| compound | symmetry | method | remark | net magnetic moment μ [μB/atom] | observed |
|---|---|---|---|---|---|
| orthorhombic Hf2B3 | Cmcm, #63 | DFT (r2SCAN) | - | 0.00 | - |
| monoclinic HfTa3N6 | P2_1/m, #11 | DFT (r2SCAN) | - | 0.00 | - |
| tetragonal Ca2HfZrO6 | P4_2/n, #86 | DFT (r2SCAN) | - | 0.00 | - |
| cubic Hf7SiO16 | F-43m, #216 | DFT (r2SCAN) | - | 0.00 | - |
| tetragonal PbHfO4 | I4_1/a, #88 | DFT (r2SCAN) | - | 0.00 | - |
| orthorhombic Ta2N3Cl | Fmmm, #69 | DFT (r2SCAN) | - | 0.00 | - |
| cubic PaN | Fm-3m, #225 | DFT (r2SCAN) | - | 0.00 | - |
| rhombohedral Pt3InSn | R-3m, #166 | DFT (r2SCAN) | - | 0.00 | - |
| tetragonal Sr2BeSi2O7 | P-42_1m, #113 | DFT (r2SCAN) | - | 0.00 | - |
| AuCu3-type YIn3 | Pm-3m | DFT (r2SCAN) | - | 0.00 | - |
| cubic ScTi3Fe4Sb4 | P-43m, #215 | DFT (r2SCAN) | - | 0.41 | - |
| rhombohedral Sb4As3 | R-3m, #166 | r²SCAN+rVV10 | - | 0.00 | - |
| trigonal NiTi2Te6 | P-3m1, #164 | DFT (r2SCAN) | - | 0.00 | - |
| full-Heusler Co2FeAl | - | DFT (r2SCAN) | - | 1.25 | saturation moment per atom = 1.3 μB (Heusler) |
| Sc6In2O | P-3m1 | DFT (r2SCAN) | - | 0.40 | - |
| trigonal Hf3Ta2C4 | P-3m1, #164 | DFT (r2SCAN) | - | 0.00 | - |
| orthorhombic TiSi | Cmcm, #63 | DFT (r2SCAN) | - | 0.00 | - |
| h-WO3 | P6/mmm, #191 | DFT (r2SCAN) | - | 0.00 | - |
| cubic TaReOsAl | F-43m, #216 | DFT (r2SCAN) | - | 0.00 | - |
| ZnSiTeO6 | P312 | DFT (r2SCAN) | - | 0.00 | - |
| hexagonal Hf6NiAlSb | P-62c, #190 | DFT (r2SCAN) | - | 0.00 | - |
| tetragonal CaCu2O4 | I4_1/a, #88 | r²SCAN+U | - | 0.00 | - |
| V5CoSi2 | P-4m2 | DFT (r2SCAN) | - | 0.00 | - |
| rhombohedral Y3N2 | R-3m, #166 | r²SCAN+rVV10 | the magnetic order is undecided | 0.03 | - |